Calculated properties

Compound, Space group, Case, Method, Donor level below the CBM (DD-RSH-CAM) [eV], DD-RSH-CAM acceptor transition level of the defect relative to the valence band maximum [eV], DD-RSH-CAM energy separation between the deepest defect level and the nearer of the VBM and CBM [eV], DD-RSH-CAM defect formation energy of the +1 hydrogen interstitial at the valence band edge (relative to gaseous H2) [eV]
CuZn2GaTe4, I-42m, interstitial H, the study of a defect in DD-RSH-CAM (with r2SCAN's lattice and size correction), 1.22, 1.00, 1.00, 1.17